Computed values

According to PET-MAD-S 1.6 (machine-learned potential), ordered Cd0.25Zn0.5Hg0.25Se (I-4) has a formation energy of -0.69 eV per atom.
At the BEEF-vdW level, LiAgPbSe2 (P2/c) (remark: doubtful: it includes the strain energy of another functional's geometry) shows a formation energy of -0.56 eV per atom.
According to mBEEF, MoCu3 (Pmmm) (remark: doubtful: it includes the strain energy of another functional's geometry) has a formation energy of 0.25 eV per atom.
According to PET-MAD-S 1.6 (machine-learned potential), ordered Ge0.5Sn0.5S0.5Te0.5 (P4/mmm) has a formation energy of -0.07 eV per atom.
At the rev-vdW-DF2 level, CdIn2S4 (R3m) shows a formation energy of -0.60 eV per atom.
According to MACE-MPA-0 (machine-learned potential), VWTiHf2N5 (Imm2) has a formation energy of -1.31 eV per atom.
At the LDA level, IrNi3Ge2Si2 (Pm) (remark: doubtful: it includes the strain energy of another functional's geometry) shows a formation energy of -0.49 eV per atom.
At the PET-OMat-S (machine-learned potential) level, LaNi2B2C (I4/mmm) shows a formation energy of -0.46 eV per atom.
At the MS0 level, KGeBiI6 (P312) (remark: doubtful: it includes the strain energy of another functional's geometry) shows a formation energy of -0.76 eV per atom.
At the vdW-DF3-opt2 level, InAl4N2As3 (I-4m2) shows a formation energy of -0.52 eV per atom.
At the MACE-MPA-0 (machine-learned potential) level, IrPd3Ni (Cm) shows a formation energy of 0.11 eV per atom.
At the AM05 level, Zr5Ni4Al (P4/m) (remark: doubtful: it includes the strain energy of another functional's geometry) shows a formation energy of -0.47 eV per atom.